Calculated properties

ZnPS3 (C2/m), sheet, 1 layer / PBE+D3(BJ) / ΔEf: -0.5 eV per atom
NaLiSe (F-43m) / PBE / ΔEf: -1.1 eV per atom
triclinic Ag4Ga4S6TeSe (P1, no. 1) / PBE / ΔEf: -0.5 eV per atom
tetragonal Li4RhH4 (I4/m, no. 87) / LDA / ΔEf: -0.6 eV per atom
monoclinic InGa2AlP4 (Pm, no. 6) / PBE / ΔEf: -0.4 eV per atom
hexagonal TaW2C3 (P-6m2, no. 187) / PBEsol / ΔEf: -0.2 eV per atom
SrCu2Sb2 (P4/nmm) / PBEsol+D3(BJ) (remark: doubtful: it includes the strain energy of another functional's geometry) / ΔEf: -0.5 eV per atom
KSbO3 (R-3) / SevenNet-l3i5+D3(BJ) (machine-learned potential) / ΔEf: -1.7 eV per atom
monoclinic TaTe2 (C2/m, no. 12) / r2SCAN+D3(BJ) / ΔEf: -0.4 eV per atom
W2ReS5Se, 2D form / MACE-MPA-0 (machine-learned potential) / ΔEf: -0.6 eV per atom
In2GaP2As (P3m1) / LDA (remark: doubtful: it includes the strain energy of another functional's geometry) / ΔEf: -0.2 eV per atom
rhombohedral TlBiTe2 (R-3m, no. 166) / WC (remark: doubtful: it includes the strain energy of another functional's geometry) / ΔEf: -0.2 eV per atom
Ga6As2SbP3 (Cm) / PBE+D3 (remark: doubtful: it includes the strain energy of another functional's geometry) / ΔEf: -0.3 eV per atom
Bi5SbTe9 (Cm) / PET-MAD-S 1.6+D3(BJ) (machine-learned potential) / ΔEf: -0.3 eV per atom
rock-salt LaTe / revPBE+D3(BJ) / ΔEf: -1.6 eV per atom [observed: formation enthalpy = -279.2 kJ/mol (298 K, Knudsen effusion mass spectrometry)]
rhombohedral Li2TaNbO6 (R3, no. 146) / RPBE (remark: doubtful: it includes the strain energy of another functional's geometry) / ΔEf: -2.5 eV per atom
rhombohedral TaS2 (R-3m, no. 166), 2D form, 1-layer / PBE+D3(BJ) / ΔEf: -1.1 eV per atom
hexagonal WMoSe2Te2 (P-6m2, no. 187) / LDA / ΔEf: -0.4 eV per atom
monoclinic Na4SiGeO6 (Cm, no. 8) / r²SCAN (remark: doubtful: it includes the strain energy of another functional's geometry) / ΔEf: -2.2 eV per atom
monoclinic SO6I2 (C2/c, no. 15), 2D form, 1-layer / PBEsol (remark: doubtful: it includes the strain energy of another functional's geometry) / ΔEf: -0.8 eV per atom
monoclinic InGaTe2 (P2/m, no. 10) / LDA (remark: doubtful: it includes the strain energy of another functional's geometry) / ΔEf: -0.2 eV per atom
monoclinic NbSnS3Se (Cm, no. 8), 2D form, 1-layer / r2SCAN+D3(BJ) / ΔEf: -0.7 eV per atom
cubic NaLi3H4 (Pm-3m, no. 221) / PBEsol+D3(BJ) / ΔEf: -0.4 eV per atom
orthorhombic WPtNi (Imm2, no. 44) / PBEsol / ΔEf: -0.2 eV per atom
trigonal Sb2Cl3I3 (P31m, no. 157) / rSCAN (remark: doubtful: it includes the strain energy of another functional's geometry) / ΔEf: -0.7 eV per atom
tetragonal Pd5AlI2 (I4/mmm, no. 139) / PBE (remark: doubtful: it includes the strain energy of another functional's geometry) / ΔEf: -0.4 eV per atom
ZrBeSi (P63/mmc) / PBEsol / ΔEf: -0.8 eV per atom
cubic Ba2TaSnO6 (Fm-3m, no. 225) / PW91 (remark: doubtful: it includes the strain energy of another functional's geometry) / ΔEf: -2.6 eV per atom
tetragonal AgCuSn (I4/mmm, no. 139) / PBE / ΔEf: 0.0 eV per atom
monoclinic YSc5N6 (P2/m, no. 10) / r²SCAN / ΔEf: -2.1 eV per atom
orthorhombic MgAlB4 (Immm, no. 71) / r2SCAN+D3(BJ) (remark: doubtful: it includes the strain energy of another functional's geometry) / ΔEf: -0.2 eV per atom
ilmenite-type ZnTiO3 (R-3) / r²SCAN / ΔEf: -2.7 eV per atom [observed: formation enthalpy = -309.1 kcal/mol, or -2.681 eV/atom (298 K)]